Simulation summary

crystal & space group & system & theory & remark & result \\
\hline
Cu$_2$FeS$_4$Sn & P-42m & - & r2SCAN & - & N(E$_F$) including spin-orbit coupling 0.012 per eV per atom \\
CdMgO$_2$ & R3m & vacancy on the oxygen sublattice (V$_{O}$), lattice site 3a (0 0 0.89), growth environment most favourable for its incorporation & r2SCAN with HSE06 band edges & further charges may be stable & E$_f$(q = +2, E$_F$ = E$_{VBM}$) -1.74 eV; E$_f$(q = +1, E$_F$ = E$_{VBM}$) -0.99 eV; E$_f$(q = 0, E$_F$ = E$_{VBM}$) 0.04 eV \\
pyrochlore Lu$_2$O$_7$Ti$_2$ & - & lutetium vacancy hopping, ion charge: 3, path: the easiest & HSE06 on a learned potential's paths & - & migration barrier E$_m$ 2.04 eV \\
CdMgTe$_2$(100) surface & P-4m2 & top layer a half layer of CdTe, then MgTe & r2SCAN+rVV10 & - & filled surface-state level above E$_v$ 0.16 eV; direction-averaged surface stress (tensile positive) 0.2 N/m \\
zinc-blende SiGe & F-43m & P on Si's site next to a vacancy of Ge, an ordered alloy & HSE06 & P_Si–v_Ge(-2) can rearrange into a lower defect & net spin moment at charge -2 1 μB \\
Mn$_3$NbO$_{16}$P$_4$(101) surface & P1 & top layer 2 O, then O, from the bulk band edges & r2SCAN+U & - & electron affinity 6.56 eV \\
GaIn$_3$Sb$_4$(101) surface & I-42m & top layer a half layer of In, then Sb & r2SCAN+rVV10 & - & surface energy σ 0.78 J/m² \\
CaIrSn$_2$ & Cmcm & neutral vacancy on the tin sublattice (V$_{Sn}$), in the tin-rich limit & r2SCAN & - & ΔE$_f$ 1.74 eV \\
NaErS2 & R-3m & Zr on Er's site & r2SCAN with HSE06 band edges & further charges may be stable & ZPL (h⁺ capture at q = 0) 2.38 eV; d$_{FC}$ (hole capture, initial charge state 0) 0.46 eV; mean phonon energy ħω for hole capture at q = 0 33 meV; lower-bound estimate of the Huang–Rhys parameter S for hole trapping in charge state 0 13.9; classical activation barrier to radiationless hole capture at a centre of charge 0 2.00 eV; emission peak energy for radiative hole capture in charge state 0 1.92 eV \\
Si & - & oxygen–vacancy defect pair (O$_{i}$–V$_{Si}$) & HSE06 & shallow levels aren't counted & highest stable q 1 e; q$_{min}$ (most negative stable charge) -1 e \\
FeIr$_3$(101) surface & I4/mmm & top layer a half layer of Fe, then Ir & r2SCAN & - & Fe magnetic moment (topmost sites, within atomic spheres) 3.33 μB \\
La$_3$MoO$_7$(010) surface & P2$_1$2$_1$2$_1$ & top layer 2 O (out of 3 O), then a half layer of La$_2$Mo$_2$, O (out of 3 O), O, La$_4$O$_6$, O, 3 O and La$_2$Mo$_2$ & r2SCAN+U & - & Mo magnetic moment (topmost sites, within atomic spheres) 0.44 μB \\
SbSe$_3$Sn & R3m & - & r2SCAN+rVV10 & - & N(E$_F$) including spin-orbit coupling 0.57 per eV per atom \\
monoclinic HfO2 & P21/c & Lu on Hf's site next to S on O's site & r2SCAN & the host may rearrange around Lu_Hf–S_O(+5); Lu_Hf–S_O(+5) may not be converged; a level of Lu_Hf–S_O may be missing & metastable ε(+4/+5) − E$_v$ 1.07 eV \\
Hf$_4$NiP(001) surface & P4/mcc & top layer 4 Hf, then NiP & r2SCAN & - & work function Φ 4.04 eV \\
Cu2Cd0.75Mn0.25SnS4 & I-42m & random alloy & r2SCAN & - & average volume per atom 21.0 A^3/atom \\
BrClS$_2$Sc$_2$ & Pmm2 & - & HSE06 & - & theoretical single-layer band gap 3.18 eV \\
IrTaTe$_4$ & Cm & - & HSE06 & - & theoretical single-layer band gap 0.41 eV \\
Ag$_2$F$_8$Sr & I422 & Ag–Sr exchange defect, charge: 0 & r2SCAN & - & ΔE for site exchange of a nearby atom pair 2.97 eV \\
Ta2RuPtSn2 & I-42d & Sn vacancy & r2SCAN with HSE06 band edges & further charges may be stable & ε(0/+1) − E$_v$ 0.62 eV; E$_c$ − ε(0/+1) 0.83 eV; ε(−1/0) − E$_v$ 0.85 eV; E$_c$ − ε(−1/0) 0.60 eV; ε(−2/−1) − E$_v$ 0.97 eV; E$_c$ − ε(−2/−1) 0.47 eV \\
CdTe & - & titanium interstitial (Ti$_{i}$) & HSE06 & further charges may be stable & ZPL (h⁺ capture at q = +1) 1.18 eV; d$_{FC}$ (hole capture, initial charge state +1) 0.21 eV; mean phonon energy ħω for hole capture at q = +1 16 meV; lower-bound estimate of the Huang–Rhys parameter S for hole trapping in charge state +1 13.5; classical activation barrier to radiationless hole capture at a centre of charge +1 1.10 eV; emission peak energy for radiative hole capture in charge state +1 0.97 eV \\
EuKO$_3$Pd(201) surface & C2/m & top layer O, then Eu, from the bulk band edges & HSE06 & - & electron affinity 3.08 eV \\
BMn$_3$(021) surface & Cmcm & top layer Mn, then MnB & r2SCAN & - & Mn magnetic moment (topmost sites, within atomic spheres) 3.89 μB \\
ScAl7N8 & Cm & Mg on Al's site, site 2a at 0.51 0 0.01 & r2SCAN with HSE06 band edges & further charges may be stable & ε(−1/0) − E$_v$ 1.11 eV; E$_c$ − ε(−1/0) 4.23 eV \\